In3Al2As5 (R3m), at 1 GPa by SCAN+rVV10 => average volume per atom 25.4 Å3/atom
WCo3Al2 (P4/mmm) by r²SCAN => average volume per atom 11.7 Å3/atom
Cu3AsTe4 (P-43m), at 0.5 GPa by LAK => N(E) within ~0.2 eV of E_F 0.447 states/eV per atom
YAgSSe (Cmm2), +1.5% uniaxial strain along [010] by GGA-PBEsol (remark: doubtful) => mean electronic dielectric constant ε_∞ 9.097, orientationally averaged refractive index in the long-wavelength limit 3.016